Formula, Method, Minimum adsorbate–surface Al–Co distance [angstrom], Shortest bond from adsorbate Al to surface Al [angstrom], Minimum adsorbate–surface N–Al distance [angstrom], Aluminum–nitrogen bond length in the adsorbate [angstrom], Carbon–nitrogen bond length in the adsorbate [angstrom], Aluminum–fluorine bond length in the adsorbate [angstrom]
Al(N(CH3)2)2F adsorbed on Al/Co-terminated CoAl(110), rev-vdW-DF2, 2.38, 2.87, 2.06, 1.97, 1.48, 1.69